ordered Hf0.5Zr1.5C [P-3m1] (NM calculation) was studied in DFT-r2SCAN, where its volume per atom equals 17.2 Å³ per atom.
Within DFT-r2SCAN, VCr2AlB4 [Pmmm] is found to have a volume per atom of 8.8 Å³ per atom.